DFT results

A (1 0 1) slab of cobalt palladium selenide (CoPd₂Se₂) (space group Ibam, no. 72) (Pd-terminated, with Se beneath) was studied in r²SCAN, where its scalar surface stress ½ Tr f (positive if tensile) equals 0.9 N/m.